r2SCAN predicts that Pt₃Zr₂ (I4/mmm, No. 139) has a density of 14.16 g/cm3, an average nearest-neighbor distance ⟨dNN⟩ of 2.789 angstrom, a lattice constant a of 3.495 angstrom, a c of 14.74 angstrom and a mean bond length between the Zr site and its 12 nearest neighbours of 3.004 angstrom. PBEsol predicts that ordered Rb₀.₅K₀.₅LiCdTe₂ (C222, No. 21) has a density of 4.733 g/cm3, an average nearest-neighbor distance ⟨dNN⟩ of 3.025 angstrom, a lattice constant a of 6.385 angstrom, a lattice constant b of 15.04 angstrom, a c of 6.383 angstrom and a mean bond length between the K site and its 8 nearest neighbours of 3.792 angstrom. PBEsol predicts that BiZrPt₁₆ (C2/m, No. 12) has a density of 20.10 g/cm3, an average nearest-neighbor distance ⟨dNN⟩ of 2.776 angstrom, a lattice constant a of 9.322 angstrom, a lattice constant b of 8.435 angstrom, a c of 7.951 angstrom and a conventional unit cell angle β of 115.3 deg. r2SCAN+rVV10 predicts that SbTe₃ (Cmcm, No. 63) has a density of 6.570 g/cm3, an average nearest-neighbor distance ⟨dNN⟩ of 3.093 angstrom, a lattice constant a of 3.970 angstrom, a lattice constant b of 15.58 angstrom, a c of 8.246 angstrom and a mean bond length between the Sb site and its 8 nearest neighbours of 3.214 angstrom. HSE06 predicts that CoRh3P4S4 (R3) has a density of 5.956 g/cm3, an average nearest-neighbor distance ⟨dNN⟩ of 2.192 angstrom, a lattice constant a of 7.878 angstrom, a c of 9.645 angstrom and a mean bond length between the P site and its 4 nearest neighbours of 2.271 angstrom. r2SCAN gives Sr4Bi3SbO14 (C2/m) a density of 6.724 g/cm3, an average nearest-neighbor distance ⟨dNN⟩ of 2.129 angstrom, a lattice constant a of 13.24 angstrom, a lattice constant b of 7.741 angstrom, a c of 7.875 angstrom and a conventional unit cell angle β of 125.9 deg. PBEsol gives ZnCo₆Mn₅ (Cmmm, No. 65) a density of 8.711 g/cm3, an average nearest-neighbor distance ⟨dNN⟩ of 2.401 angstrom, a lattice constant a of 3.961 angstrom, a lattice constant b of 11.88 angstrom, a c of 5.617 angstrom and a mean bond length between the Zn site and its 8 nearest neighbours of 2.472 angstrom. PBEsol predicts that Co₈AgNiPt₂ (P2/m, No. 10) has a density of 12.01 g/cm3, an average nearest-neighbor distance ⟨dNN⟩ of 2.456 angstrom, a lattice constant a of 5.148 angstrom, a lattice constant b of 3.566 angstrom, a c of 8.144 angstrom and a conventional unit cell angle β of 108.0 deg. r2SCAN predicts that Cu₂VTi₂Zr₃ (C2, No. 5) has a density of 6.482 g/cm3, an average nearest-neighbor distance ⟨dNN⟩ of 2.650 angstrom, a lattice constant a of 7.329 angstrom, a lattice constant b of 7.279 angstrom, a c of 5.261 angstrom and a conventional unit cell angle β of 91.77 deg. r2SCAN predicts that Hg₃Ir₂Sc₃ (P-62m, No. 189) has a density of 12.02 g/cm3, an average nearest-neighbor distance ⟨dNN⟩ of 2.828 angstrom, a lattice constant a of 7.506 angstrom, a c of 3.175 angstrom and a mean bond length between the Hg site and its 12 nearest neighbours of 3.091 angstrom. r2SCAN gives HgBa₂As₂ (Cmc2₁, No. 36) a density of 6.317 g/cm3, an average nearest-neighbor distance ⟨dNN⟩ of 2.971 angstrom, a lattice constant a of 4.620 angstrom, a lattice constant b of 17.58 angstrom, a c of 8.093 angstrom and a mean bond length between the Hg site and its 4 nearest neighbours of 2.869 angstrom. r2SCAN gives ordered Sc₀.₅Al₀.₅N (Pca2₁, No. 29) a density of 3.487 g/cm3, an average nearest-neighbor distance ⟨dNN⟩ of 1.941 angstrom, a lattice constant a of 5.707 angstrom, a lattice constant b of 7.001 angstrom, a c of 4.765 angstrom and a mean bond length between the Sc site and its 4 nearest neighbours of 2.145 angstrom. r2SCAN gives RuAu7 (Fm-3m) a density of 18.04 g/cm3, an average nearest-neighbor distance ⟨dNN⟩ of 2.888 angstrom, a lattice constant a of 8.168 angstrom and a mean bond length between the Au site and its 12 nearest neighbours of 2.888 angstrom. HSE06 gives ordered Ba₀.₅Sr₀.₅Ca₂PBi (P4mm, No. 99) (P4mm order with 0% unlike pairs) a density of 3.892 g/cm3 and an average nearest-neighbor distance ⟨dNN⟩ of 2.926 angstrom. rVV10 gives C₈H₂F₄O₄ (C2/m, No. 12) a density of 1.882 g/cm3, an average nearest-neighbor distance ⟨dNN⟩ of 1.255 angstrom, a lattice constant a of 8.717 angstrom, a lattice constant b of 9.924 angstrom, a c of 4.876 angstrom and a conventional unit cell angle β of 94.98 deg. r2SCAN predicts that AgCo₂Nb (Fm-3m, No. 225) has a density of 9.839 g/cm3, an average nearest-neighbor distance ⟨dNN⟩ of 2.595 angstrom, a lattice constant a of 5.992 angstrom and a mean bond length between the Ag site and its 8 nearest neighbours of 2.595 angstrom.